Simulation summary

DFT (r2SCAN) predicts that O on N's site with added H near the interface of Si3N4 on the polar faces of GaN (distance from interface 1 1.4 Å, within GaN, (0001) Ga-face in contact with Si₃N₄) (remark: one site in one model; not checked against measurements) has an E_bind(H) w.r.t. H_i 4.9 Å into GaN, positive if bound, EF at CBM(GaN) of 1.34 eV.